DFT results

* O36 Pb1 Si17 [I4̄]: r2SCAN atomic volume 15.2 Å³ per atom
* Ir1 K1 S1 Se1 [P3̄m1]: r2SCAN calculated direct gap E_g^dir 1.42 eV, calculated E_g^SOC 1.27 eV
* BaCaCo2Si2 [Pmma]: r2SCAN atomic volume 22.9 Å³ per atom
* In1 La4 Rb1 Te4 [C2/m], (001)-oriented surface: r2SCAN+rVV10 surface energy per unit area 0.51 J m-2
* Al2 In4 Mg1 P8 Si1 [P2]: the study of doping limits (r2SCAN+rVV10, against HSE06's band edges) p-type Fermi-level pinning energy above the valence-band maximum 1.09 eV, depth of the n-type pinning level below the bottom of the conduction band 0.59 eV, minimum of the electron and hole doping limits 0.59 eV
* MnGa4Al [I4/mcm]: r2SCAN atomic volume 16.6 Å³ per atom
* O6 Rb1 Ta1 Te1 [Imma]: QSGW calculated band gap E_g 5.87 eV
* Co3 Ge4 Ni1 [Pm], (001)-oriented surface: r2SCAN surface energy per unit area 1.94 J m-2